Compound  Space group  Case  Method  Remark  Surface formation energy [J m-2]
thallium(I) tungstate  P-1, triclinic  (001) face, alternative slab cut  r²SCAN+rVV10  perhaps lowered by a distortion  0.3
strontium zincate  I-42d, tetragonal  (102) face  r2SCAN  perhaps lowered by a distortion  0.9
Cs2SnGeBr6  R3, rhombohedral  (01-15) face, alternative slab cut  r²SCAN+rVV10  -  0.2
KSc3Zr2S6  P-3m1, trigonal  (01-14) face  r2SCAN  -  0.5